DFT results

We ran r²SCAN on Be substituting for In in AuIn2 (Fm-3m) (1 in 16) (remark: doubtful) and found that its N(E) within ~0.4 eV of E<sub>F</sub> is 0.289 states/eV per atom.
We ran optB88-vdW on a film, in (001) orientation, of VMo<sub>11</sub> (about 13 Å thick ({110} on the underlying cubic axes), with W for the outermost Mo) (remark: doubtful) and found that its N(E) within ~0.2 eV of E<sub>F</sub> is 0.734 states/eV per atom.
When a 2D sheet of Ca<sub>2</sub>In<sub>2</sub>S<sub>5</sub> (P-3m1, trigonal) (1 layer) is calculated with HSE06+BSE, the E<sub>b</sub> (lowest direct exciton) is 0.458 eV and the lowest dipole-allowed exciton energy is 1.465 eV.
We ran BEEF-vdW on Co<sub>3</sub>CuAl<sub>4</sub>(110) surface (P4/mmm, tetragonal) (8.0 Å film) and found that its work function φ is 4.99 eV.
When a film, in (001) orientation, of Ni<sub>3</sub>P (trinickel phosphide) (about 10 Å thick, with Cu for the outermost Ni) is calculated with HISS, the calculated electronic band gap is 0.00 eV.
We ran RS-DDH on scandium replacing zinc in ZnTe (zinc telluride) (P6<sub>4</sub>22, hexagonal) (1 in 12) (remark: doubtful) and found that its total magnetic moment per cell is 0.500 μ_B and its highest spin magnetic moment among all atomic sites is 0.216 μ_B.
We ran r²SCAN+SOC on a neutral W-on-Mo antisite (6-fold site) in W5Mo5Ge6 (P1) (32-atom cell, from the pure elements) (remark: doubtful: it includes the strain energy of another functional's geometry) and found that its ΔE<sub>f</sub> is 0.49 eV.
When lithium replacing magnesium (13-fold site) in Mg<sub>4</sub>CuIn (C2/c, monoclinic) (1 in 16) is calculated with PET-MAD-S 1.6 (machine-learned potential), the substitution energy E<sub>sub</sub> is -0.15 eV.
We ran r²SCAN on a neutral Pu vacancy in PuCl3 (P63/m) (24-atom cell) and found that its total magnetic moment per cell is 22 μ_B and its highest spin magnetic moment among all atomic sites is 4.532 μ_B.
We ran GAM on Cr<sub>2</sub>GaN (R3m, rhombohedral) and found that its magnetic moment per atom is 0.92 Bohr magnetons per atom.
We ran PET-OMAD-S (machine-learned potential) on silicon replacing antimony in Au<sub>2</sub>Sb (P6<sub>3</sub>/mmc, hexagonal) (1 in 8) and found that its substitution energy E<sub>sub</sub> is 0.32 eV.
We ran r²SCAN on the (100) surface of Ca3Ag2 (P4/mbm) (16.0 Å film) and found that its mean distance to the closest neighbouring atom is 3.010 angstrom, its height difference between the highest and lowest nuclei in the film is 14.64 angstrom and its shortest interatomic distance is 2.777 angstrom.
When a film, in (100) orientation, of Mn<sub>2</sub>AlSi (about 8 Å thick (on the ordered crystal's own axes)) is calculated with PBEsol+DMFT, the maximum dynamically screened moment of a d shell in the paramagnetic state is 2.658 μ_B and the maximum equal-time d-shell moment is 3.004 μ_B.
We ran r²SCAN+SOC on LaPdZnGa<sub>2</sub>(100) surface (I-4m2, tetragonal) (6.5 Å film) and found that its work function φ is 3.67 eV.
When platinum replacing aluminum in CsCl-type PdAl (1 in 16) is calculated with r²SCAN (remark: doubtful), the substitution energy E<sub>sub</sub> is 0.58 eV.
We ran PBEsol on TiCu<sub>2</sub>Al (P4mm, tetragonal) and found that its N(E) within ~0.4 eV of E<sub>F</sub> is 0.460 states/eV per atom.